DFT results

Calculations on a neutral vacant bismuth site (Va_Bi) in Rh₆B₂Sn₃Bi₂ (P-62m, hexagonal) (26-atom supercell, referenced to the pure elements) with BEEF-vdW (remark: doubtful: it includes the strain energy of another functional's geometry) yield a formation enthalpy of 1.48 eV.

Calculations on a neutral Pd vacancy in Ca3Pd2Ag (P4/mmm) (24-atom cell, from the pure elements) with HSE06 (remark: doubtful: it includes the strain energy of another functional's geometry) yield a formation enthalpy of 1.54 eV.

Calculations on a neutral vacant platinum site (Va_Pt) (8-fold site) in MgTi₂Pt₂CuZn₂ (P-4m2, tetragonal) (32-atom supercell, referenced to the pure elements) with WC (remark: doubtful: it includes the strain energy of another functional's geometry) yield a formation enthalpy of 3.77 eV.

With PBEsol, we obtain for neutral antisite niobium on the iridium sublattice (Nb_Ir) in Nb₂Mo₄IrAl (Pm, monoclinic) (32-atom supercell, referenced to the pure elements) a formation enthalpy of 1.07 eV.

With HSE06, we obtain for a neutral interstitial oxygen atom (Oᵢ) in Zr₈C₃N₂ (C2/m, monoclinic) (26-atom supercell, referenced to the pure elements) (remark: doubtful: it includes the strain energy of another functional's geometry) a formation enthalpy of -5.60 eV.

Calculations on a neutral vacant titanium site (Va_Ti) (site 2 of 2) in Ti₂WNb₂C₅ (R3m, rhombohedral) (40-atom supercell, referenced to the pure elements) with MACE-MPA-0 (machine-learned potential) yield a formation enthalpy of 5.89 eV.

Calculations on a neutral interstitial oxygen atom (Oᵢ) in Mg₄AuSn (R-3m, rhombohedral) (24-atom supercell, referenced to the pure elements) with PBEsol (remark: doubtful) yield a formation enthalpy of -2.80 eV.

With r2SCAN, we obtain for a neutral vacant manganese site (Va_Mn) (9-fold site) in Mn₁₂Ge₅ (R32, rhombohedral) (in the manganese-rich limit, using a cell of 34 atoms) a formation enthalpy of 0.35 eV.